Q: What does r²SCAN+rVV10 give for tetragonal AgGa₂Te₄ (P4̄2m)?
A: The imaginary dielectric function ε2 (interband only) at 3 eV is 5.7 and the imaginary dielectric function ε2 (interband only) at 5 eV is 11.